Calculated properties

Within transition-state theory on optB88-vdW//r2SCAN+rVV10, dicarbonyl(methylcyclopentadienyl)(nitrosyl)molybdenum adsorbed on a full inhibitor layer of acetic acid (bound by AcOH → C2H3O2* + ½ H2; 5.6 per nm²) on bare TiN(100) (1.78 nm² cell, gas at 10 Pa) (remark: not checked against measurements; with estimated vibrations) is found to have a common logarithm of the fraction of sites occupied by the intact molecule at equilibrium at 250 °C, disregarding reactions of -9.0. Within transition-state theory on optB88-vdW//r2SCAN+rVV10, MoO2Cl2 adsorbed on a full inhibitor layer of ethanol (bound by EtOH → C2H5O* + ½ H2; 5.7 per nm²) on bare Ru(0001) (1.57 nm² cell, gas at 10 Pa) (remark: not checked against measurements; the adsorbed precursor is ionized, so this holds only at about one per cell; with estimated vibrations) is found to have a common logarithm of the fraction of sites occupied by the intact molecule at equilibrium at 400 °C, disregarding reactions of -7.3. Tetrakis(ethylmethylamido)hafnium adsorbed on a full inhibitor layer of (dimethylamino)trimethylsilane (bound by SiMe3(NMe2) + H* → SiC3H9* + C2H7N; 2.8 per nm²), less one molecule per cell, on amorphous SiO2 with 4.1 OH per nm² (1.45 nm² cell, gas at 10 Pa) was studied in transition-state theory on rev-vdW-DF2//r2SCAN+rVV10 (remark: not checked against measurements; one patch of a glass that a learned potential made; the slab has a lower form; with estimated vibrations), where its common logarithm of the fraction of sites occupied by the intact molecule at equilibrium at 250 °C, disregarding reactions equals -10.2. Within transition-state theory on optB88-vdW//r2SCAN+rVV10, Mo(CO)6 adsorbed on a full inhibitor layer of butylamine (bound by BuNH2 + OH* → C4H10N* + H2O; 3.6 per nm²), less one molecule per cell, on non-crystalline Al$_2$O$_3$ with 7.2 surface OH groups per square nanometer (1.11 nm² cell, gas at 10 Pa) (remark: not checked against measurements; one patch of a glass that a learned potential made; the slab has a lower form; with estimated vibrations) is found to have a common logarithm of the fraction of sites occupied by the intact molecule at equilibrium at 250 °C, disregarding reactions of -5.1. HfCl4 adsorbed on a full inhibitor layer of HCOOH (bound by HCOOH + OH* → CHO2* + H2O; 6.7 per nm²), less one molecule per cell, on non-crystalline HfO$_2$ with 6.7 surface OH groups per square nanometer (1.19 nm² cell, gas at 10 Pa) was studied in transition-state theory on r2SCAN+rVV10 (remark: not checked against measurements; one patch of a glass that a learned potential made; with estimated vibrations), where its common logarithm of the fraction of sites occupied by the intact molecule at equilibrium at 250 °C, disregarding reactions equals -1.5. Tetrakis(ethylmethylamido)hafnium adsorbed on a full inhibitor layer of acetic acid (bound by AcOH → C2H3O2* + ½ H2; 6.7 per nm²) on pristine Cu(111) (1.48 nm² cell, gas at 10 Pa) was studied in transition-state theory on rev-vdW-DF2//r2SCAN+rVV10 (remark: not checked against measurements; with estimated vibrations), where its common logarithm of the fraction of sites occupied by the intact molecule at equilibrium at 250 °C, disregarding reactions equals -12.7. Tricarbonyl(trimethylenemethane)ruthenium adsorbed on a full inhibitor layer of (dimethylamino)trimethylsilane (bound by SiMe3(NMe2) + H* → SiC3H9* + C2H7N; 3.0 per nm²) on hydroxylated m-ZrO$_2$(-111) slab carrying 4.5 bridging OH per nm² (1.33 nm² cell, gas at 10 Pa) was studied in transition-state theory on optB88-vdW//r2SCAN+rVV10 (remark: not checked against measurements; with estimated vibrations), where its common logarithm of the fraction of sites occupied by the intact molecule at equilibrium at 250 °C, disregarding reactions equals -8.8. Trichloro(cyclopentadienyl)hafnium adsorbed on Cu$_2$O(100) with bridging OH at an areal density of 5.6/nm², standing in for copper's native oxide (1.43 nm² cell, gas at 10 Pa) was studied in transition-state theory on optB88-vdW//r2SCAN+rVV10 (remark: not checked against measurements; includes a rearrangement of the surface), where its common logarithm of the fraction of sites occupied by the intact molecule at equilibrium at 250 °C, disregarding reactions equals -3.2. Tricarbonyl(cycloheptatriene)molybdenum adsorbed on a full inhibitor layer of (dimethylamino)trimethylsilane (bound by SiMe3(NMe2) → SiC5H14N* + ½ H2; 2.0 per nm²) on pristine Mo(110) (1.54 nm² cell, gas at 10 Pa) was studied in transition-state theory on r2SCAN+rVV10 (remark: not checked against measurements; it binds more strongly between the inhibitors; with estimated vibrations), where its common logarithm of the fraction of sites occupied by the intact molecule at equilibrium at 250 °C, disregarding reactions equals -9.2. Within transition-state theory on optB88-vdW//r2SCAN+rVV10, Mo(CO)6 adsorbed on a full inhibitor layer of hexanethiol (bound by HexSH → C6H13S* + ½ H2; 6.1 per nm²) on pristine W(110) (1.48 nm² cell, gas at 10 Pa) (remark: not checked against measurements; with estimated vibrations) is found to have a common logarithm of the fraction of sites occupied by the intact molecule at equilibrium at 250 °C, disregarding reactions of -10.1. WF6 adsorbed on a full inhibitor layer of acetylacetone (enol) (bound by Hacac + NH2* → C5H7O2* + NH3; 3.4 per nm²), less one molecule per cell, on a-Si$_3$N$_4$ with 4.3 NH$_2$/nm² and 4.3 NH/nm² (1.16 nm² cell, gas at 10 Pa) was studied in transition-state theory on optB88-vdW//r2SCAN+rVV10 (remark: not checked against measurements; one patch of a glass that a learned potential made; the slab has a lower form; with estimated vibrations), where its common logarithm of the fraction of sites occupied by the intact molecule at equilibrium at 400 °C, disregarding reactions equals -8.0. MoO2Cl2 adsorbed on a full inhibitor layer of butanethiol (bound by BuSH → C4H9S* + ½ H2; 5.4 per nm²) on pristine Pt(111) (1.67 nm² cell, gas at 10 Pa) was studied in transition-state theory on r2SCAN+rVV10 (remark: not checked against measurements; with estimated vibrations), where its common logarithm of the fraction of sites occupied by the intact molecule at equilibrium at 400 °C, disregarding reactions equals -8.9. Within transition-state theory on rev-vdW-DF2//r2SCAN+rVV10, HfCl4 adsorbed on a full inhibitor layer of acetic acid (bound by AcOH + OH* → C2H3O2* + H2O; 3.4 per nm²) on amorphous WO3 with 4.1 OH per nm² (a model of tungsten's native oxide) (1.46 nm² cell, gas at 10 Pa) (remark: not checked against measurements; one patch of a glass that a learned potential made; with estimated vibrations) is found to have a common logarithm of the fraction of sites occupied by the intact molecule at equilibrium at 250 °C, disregarding reactions of -3.7.